We ran transition-state theory on rev-vdW-DF2//r2SCAN+rVV10 on (1,3-cyclohexadiene)(p-cymene)ruthenium adsorbed on a full inhibitor layer of aniline (bound by aniline → C6H6N* + ½ H2; 4.5 per nm²) on bare TiN(100) (1.78 nm² cell, gas at 10 Pa) (remark: not checked against measurements; with estimated vibrations) and found that its log10(θ) at adsorption-desorption equilibrium for the intact molecule, 250 °C, reactions ignored is -10.6.
We ran transition-state theory on optB88-vdW//r2SCAN+rVV10 on the reaction O-H* + HfCp(OMe)3 → O-Hf(C5H5)(OMe)2* + MeOH (HfCp(OMe)3 = (cyclopentadienyl)trimethoxohafnium) at a full inhibitor layer of butanethiol (bound by BuSH + OH* → C4H9S* + H2O; 3.3 per nm²), less one molecule per cell, on amorphous HfO<sub>2</sub> with 6.7×10¹⁴ OH/cm² (surface cell area 1.19 nm², p = 10 Pa) (remark: not checked against measurements; one patch of a glass that a learned potential made; with estimated vibrations) and found that its Arrhenius activation energy E<sub>a</sub> with the adsorbed state as initial state, T = 250 °C is 0.61 eV, its log10 of the first-order rate constant for reaction of the adsorbed species, in s⁻¹, at 250 °C is 7.2, its decadic logarithm of the reverse reaction rate constant, k in s⁻¹, at 250 °C is 12.7, its Arrhenius-form activation energy for release of the gaseous product from the surface at 250 °C is 0.46 eV, its log10 of the desorption rate constant of the gaseous product in s⁻¹ at 250 °C is 12.6 and its decadic logarithm of the reaction probability per incident molecule at 250 °C is -0.1.
We ran transition-state theory on rev-vdW-DF2//r2SCAN+rVV10 on the reaction O-H* + CoCp(CO)2 → O-Co(CO)2* + CpH (CoCp(CO)2 = dicarbonyl(cyclopentadienyl)cobalt) at a full inhibitor layer of (dimethylamino)trimethylsilane (bound by SiMe3(NMe2) + H* → SiC3H9* + C2H7N; 2.8 per nm²), less one molecule per cell, on amorphous SiO<sub>2</sub> with 4.1×10¹⁴ OH/cm² (surface cell area 1.45 nm², p = 10 Pa) (remark: not checked against measurements; one patch of a glass that a learned potential made; the slab has a lower form; with estimated vibrations) and found that its log10 of the first-order rate constant for reaction of the adsorbed species, in s⁻¹, at 250 °C is -7.7.
When bis(ethylcyclopentadienyl)ruthenium adsorbed on a full inhibitor layer of 1-hexene (bound by BuCHCH2 → C6H11* + ½ H2; 4.4 per nm²), less one molecule per cell, on clean ruthenium (0001) surface (surface cell area 1.57 nm², p = 10 Pa) is calculated with transition-state theory on optB88-vdW//r2SCAN+rVV10 (remark: not checked against measurements; with estimated vibrations), the log10(θ) at adsorption-desorption equilibrium for the intact molecule, 250 °C, reactions ignored is -2.8.
We ran transition-state theory on rev-vdW-DF2//r2SCAN+rVV10 on MoCl5 adsorbed on (2×1) oxygen-covered W(110) surface (½ ML in threefold sites) (surface cell area 1.13 nm²) (remark: not checked against measurements) and found that its activation energy for molecular desorption from the Arrhenius equation at 250 °C is 1.76 eV, its log10(k<sub>des</sub>/s⁻¹) for molecular desorption at 150 °C is -3.7, its log10(k<sub>des</sub>/s⁻¹) for molecular desorption at 250 °C is 0.4, its log10(k<sub>des</sub>/s⁻¹) for molecular desorption at 350 °C is 3.1 and its log10(k<sub>des</sub>/s⁻¹) for molecular desorption at 450 °C is 5.0.